Task: estimate the DFT-HSE06 result for Sc₂SeTe₂ in R3̄m (+2.4% (0001) biaxial strain, out-of-plane dimension fixed).
Answer: theoretical band gap 1.09 eV

Task: estimate the TASK result for HfZr3Se6Te2 in P3m1 (at 4.5 GPa).
Answer: theoretical band gap 0.00 eV

Q: What does DFT-PBEsol give for KAcCl₄ in R3̄m?
A: The theoretical band gap is 5.19 eV.

Q: What does DFT-r2SCAN give for ilmenite-type ZnSiO3 in R-3 (-1% biaxial strain in the (10-10) plane)?
A: The theoretical band gap is 4.80 eV.

Task: estimate the PBEsol+DMFT result for FePtNi₂ in P4/mmm.
Answer: theoretical band gap 0.00 eV

Task: estimate the HISS result for SnHg3S4 in P-43m.
Answer: theoretical band gap 1.17 eV

Task: estimate the DFT-PBEsol result for PbGe₂H₆ in C2/m.
Answer: theoretical band gap 0.00 eV

Q: What does DFT-r2SCAN give for Li₂Ge₂Se₃ in C2/m?
A: The theoretical band gap is 0.97 eV.